DFT results

Formula; Space group; System; measured; Functional; Remark; E_vac − E_CBM [eV]
Rb2TeCl2Br4(101) surface; I4/m; 6.1 Å film; -; r2SCAN; -; 3.68
CoCuO3(11-20) surface; R-3; 9.7 Å film; -; HSE06; doubtful; 6.18
Rb5Au3O2; Pbam; (100) surface, 14.6 Å film; -; r2SCAN; -; 1.74
AuGaS2(010) surface; Cc; 4.2 Å film; -; rev-vdW-DF2; -; 4.09
AlSiTe; R-3m; sheet, 2 layers; -; LDA+SOC; -; 3.78
BaYCuSe3(010) surface; P2_1/m; 6.1 Å film; -; PBEsol; -; 3.38
Ac2S2Te(11-20) surface; P-3m1; 4.8 Å film; -; r2SCAN; -; 2.40
corundum-type In2O3; R-3c; (11-20) surface, 11.0 Å film; In2O3 (Ia-3): electron affinity = 4.5 eV; HSE06; -; 5.54
Ca2MnI6; R-3; freestanding sheet, 2 layers; -; r²SCAN+rVV10; -; 3.46
LiAuC2(11-20) surface; P-6m2; 13.1 Å film; -; PBEsol; -; 5.01
BiSF; P3m1; freestanding sheet, 1 layer; -; r²SCAN+D3(BJ); doubtful; 4.95
AuGaBrI3; P1; freestanding sheet, 1 layer; -; HSE06+D3(BJ); doubtful; 3.57
LiCl2(100) surface; P-1; 10.5 Å film; -; HSE06; -; 3.81
Tl5F3Br2; C2/m; (010) surface, 4.3 Å film; -; HSE06; -; 1.50
Ge8S3Se3Te2; Cm; sheet, 2 layers; -; r²SCAN+rVV10; doubtful; 3.57
Ba3MgGe2(010) surface; Ibam; 7.7 Å film; -; r2SCAN; -; 1.61
RbHgBiBr6(11-20) surface; P312; 14.6 Å film; -; r2SCAN; -; 4.06
Pt5NiGe4; Amm2; (010) surface, 3.5 Å film; -; r2SCAN; -; 4.93
CdHg2Zn2Se5(010) surface; Imm2; 4.2 Å film; -; r2SCAN; -; 3.91
RbTlZn2Sb2; P-3m1; (11-20) surface, 6.8 Å film; -; HSE06; -; 3.00
Mg3ZnO4; Cm; (010) surface, 6.6 Å film; -; r²SCAN+D3(BJ); -; 2.64
Cd2Hg2ZnS5; I-4m2; (100) surface, 4.0 Å film; -; r2SCAN; -; 3.93
InAlS2(010) surface; Ima2; 13.5 Å film; -; HISS; -; 3.59
cesium tetrahydroborate(001) surface; F-43m; 10.8 Å film; -; HLE17; -; 1.01